Computed values

Within vdW-DF-cx, Co₂CrTe₄ [P4̄2m, #111] (remark: not the ground state) is found to have a DOS near EF (about ±0.2 eV) of 0.891 states/eV per atom, a near-EF spin polarization of 22.55 % and a largest atomic spin magnetic moment of 0.836 μ_B.

Within rev-vdW-DF2, Ca₂CuB [R3m, #160] is found to have a DOS near EF (about ±0.2 eV) of 0.710 states/eV per atom.